Calculated properties

amorphous InGaZnO4 with a low mass density of 5.24 g cm⁻³, In atom (bonded to 5 O; 2.75 Å from the defect) at an O vacancy holding two H (charge 0; as two H on metals; the missing O was bonded to 2 In and 2 Zn; nearest metals In at 1.9 Å, In at 2.2 Å, Zn at 2.3 Å, Zn at 2.3 Å and Ga at 3.4 Å) by LAK on r2SCAN geometries (remark: such values missed their lab check, which had only other elements; a learned potential made the glass) => C_Q (e²qQ/h) of ¹¹⁵In 257 MHz